Simulation summary

compound	case	method	remark	result
Zn adatom overlayer on Ru(0001)	A = 1.02 nm²	harmonic free energies on optB88-vdW//rev-vdW-DF2	not checked against measurements; rough, and ignores reactions; a lower bound, as no denser layer was counted	equilibrium coverage (200 °C, under 10 Pa of Zn) 15.7 per nm²; equilibrium coverage (300 °C, under 10 Pa of Zn) 15.7 per nm²; equilibrium coverage (400 °C, under 10 Pa of Zn) 15.7 per nm²
adsorbate layer of NO on Mo5Si3(110) with Si termination	A = 1.01 nm²	harmonic free energies on optB88-vdW//rev-vdW-DF2	not checked against measurements; rough, and ignores reactions	θ_eq(400 °C, 10 Pa NO) 4.0 per nm²
bromine adatom layer on the HfN(100) surface exposing both hafnium and nitrogen	A = 1.03 nm²	harmonic free energies on rev-vdW-DF2	not checked against measurements; rough, and ignores reactions	θ_eq(200 °C, 10 Pa Br2) 8.8 per nm²; θ_eq(300 °C, 10 Pa Br2) 8.8 per nm²; θ_eq(400 °C, 10 Pa Br2) 8.8 per nm²
layer of Cl adatoms on NiSi(010) with Ni/Si termination (lattice constants b < a < c)	A = 1.16 nm²	harmonic free energies on optB88-vdW//rev-vdW-DF2	not checked against measurements; rough, and ignores reactions	θ_eq(200 °C, 10 Pa Cl2) 10.4 per nm²; θ_eq(300 °C, 10 Pa Cl2) 10.4 per nm²; θ_eq(400 °C, 10 Pa Cl2) 8.7 per nm²
iodine adatom layer on the CoSi2(110) surface exposing both cobalt and silicon	A = 1.21 nm²	harmonic free energies on optB88-vdW//rev-vdW-DF2	not checked against measurements; rough, and ignores reactions	θ_eq(400 °C, 10 Pa I2) 5.8 per nm²
layer of adsorbed NH3 on Si/Ti-terminated C54-phase TiSi2(131) (lattice parameters a < b < c)	A = 1.11 nm²	harmonic free energies on r2SCAN+rVV10//rev-vdW-DF2	not checked against measurements; rough, and ignores reactions	θ_eq(200 °C, 10 Pa NH3) 0.9 per nm²; θ_eq(300 °C, 10 Pa NH3) 0.9 per nm²; θ_eq(400 °C, 10 Pa NH3) 0.9 per nm²
NH3 on Cu(111)	A = 0.9 nm²	harmonic free energies on r2SCAN+rVV10//rev-vdW-DF2	rough, and ignores reactions	θ_eq(200 °C, 10 Pa NH3) 0.0 per nm²; θ_eq(300 °C, 10 Pa NH3) 0.0 per nm²; θ_eq(400 °C, 10 Pa NH3) 0.0 per nm²
layer of N adatoms on ScSi(010) with Sc/Si termination (c < a < b setting)	A = 1.16 nm²	harmonic free energies on optB88-vdW//rev-vdW-DF2	not checked against measurements; rough, and ignores reactions; a lower bound, as no denser layer was counted	θ_eq(200 °C, 10 Pa N2) 15.5 per nm²; θ_eq(300 °C, 10 Pa N2) 15.5 per nm²; θ_eq(400 °C, 10 Pa N2) 15.5 per nm²
an adlayer of atomic Cl on Al/Ru-terminated RuAl(110)	1.01 nm² cell	harmonic free energies on optB88-vdW//rev-vdW-DF2	not checked against measurements; rough, and ignores reactions	θ_eq(200 °C, 10 Pa Cl2) 9.9 per nm²; θ_eq(300 °C, 10 Pa Cl2) 9.9 per nm²; θ_eq(400 °C, 10 Pa Cl2) 7.9 per nm²